{"compound": "gaseous SiCl2(AsH3)", "system": "name: (arsine)dichlorosilicon", "method": "binary-encounter-Bethe (BEB) theory on G0W0 levels//ωB97X-D3(BJ)", "remark": "not checked against measurements", "10 eV total electron ionisation (EI) cross-section [Å²]": 0.321, "12 eV total electron ionisation (EI) cross-section [Å²]": 1.13, "15 eV total electron ionisation (EI) cross-section [Å²]": 3.49, "20 eV total electron ionisation (EI) cross-section [Å²]": 7.67, "30 eV total electron ionisation (EI) cross-section [Å²]": 12.8, "50 eV total electron ionisation (EI) cross-section [Å²]": 16.1}
{"compound": "AlN", "system": "Na-for-Al substitution, spin magnetic moments of 1 and 0 μB in charge states -1 and -2, respectively", "method": "r2SCAN meta-GGA", "remark": "such barriers missed their lab check, and real ones can be far lower", "Marcus-theory energy barrier to hole capture, initial charge -2 [eV]": 0.39}
{"compound": "abstraction reaction SiH₂I₂ + Br → SiHI₂ + HBr in the gas phase", "method": "transition-state theory with Eckart tunneling on CCSD(T)//ωB97X-D3(BJ)", "remark": "this method's rates of abstraction were about tenfold off measurements; overstated, as the saddle lies below the reactants; its basis overbinds saddles with such heavy atoms, so the barrier is probably too low", "decadic logarithm of the reaction rate constant in cm³ per molecule per second at 100 °C in the high-pressure limit": -11.0, "decadic logarithm of the reaction rate constant in cm³ per molecule per second at 200 °C in the high-pressure limit": -11.0, "decadic logarithm of the reaction rate constant in cm³ per molecule per second at 300 °C in the high-pressure limit": -11.0, "decadic logarithm of the reaction rate constant in cm³ per molecule per second at 400 °C in the high-pressure limit": -11.0}
{"compound": "standard-density a-SiO₂ network prepared by the bond-switch technique", "system": "reaction Si-O + HBr → Si-Br + H-O of one molecule with one Si-O bond, at the activated complex for one 1.63 Å bond taken because it yields a low product, the attacked Si being bonded to 4 O and the leaving O to 2 Si at an angle of 133° to that bond", "method": "r2SCAN+rVV10", "remark": "the glass is a bond-switching model", "Si(attacked)–O(leaving) distance [Å]": 1.83, "Si–Br_mol distance at the attacked Si [Å]": 2.70, "separation between the incoming molecule's Br and the transferred H [Å]": 1.92, "internuclear distance r from the migrating H to the leaving-group O [Å]": 1.05}
{"compound": "hydroxylated monoclinic HfO₂(1̄11) with terminal and bridging OH densities of 2.3 and 2.3 nm⁻² respectively", "system": "band of the bend of CH bonded to two C and Hf (mixed with the bend of OH bonded to two Hf; the 6th highest in wavenumber of 6 such; 7 modes per cell) at the reacting site after the step O-H* + HfCp2Cl2 → O-Hf(C5H5)2Cl* + HCl, in-plane cell area of 1.3 nm²", "method": "r2SCAN+rVV10", "remark": "such values missed their lab check in r2SCAN+rVV10; the product may have lower forms", "mean harmonic wavenumber weighted by IR intensity [cm⁻¹]": 822, "harmonic freq. (deuterated, H → D) [cm⁻¹]": 628}
{"compound": "polar o-ZrO₂ with 6.25% of the cations replaced by La and 1.56% of the O sites left vacant as compensation", "system": "ε = +1% (biaxial), (111) film, Zr₃₀La₂O₆₃ SQS supercell, uniform P reversal along the tetragonal-mediated path", "method": "HSE06 on r2SCAN+rVV10 geometries", "remark": "not checked against measurements; the tetragonal structure is distorted", "ferroelectric switching energy barrier [meV per formula unit]": 39.8}
{"compound": "fluorine-doped anatase TiO₂ (I41/amd), 0.781% O-site substitution, 4.6×10²⁰ cm⁻³", "system": "neutral dopants arranged periodically, fixed undoped r2SCAN cell, without spin-orbit interaction", "method": "r2SCAN meta-GGA", "remark": "not checked against measurements", "Fermi velocity relative to that of the undoped band, corrected for supercell zone folding": 0.98, "unfolded spectral weight at the Fermi wave vector kF [%]": 99, "F-derived fraction of the band at the Fermi level EF [%]": 0.0, "projection of the pristine host band onto the atom the dopant replaces, at the Fermi surface [%]": 0.0}
{"compound": "(2×1) Ge(100) with one hydrogen atom chemisorbed on each atom of the surface dimers", "system": "etch step (*Ge)2GeI2 → the surface without it + GeI2(g) (GeI2 leaving; once the site has reacted with 1 HI), simulation cell of 1.28 nm²", "method": "rev-vdW-DF2//r2SCAN+rVV10", "remark": "r2SCAN+rVV10 missed its lab check on desorption", "reaction energy for infinitely separated products [eV]": 1.84, "desorption energy of the gas-phase product [eV]": 0.76}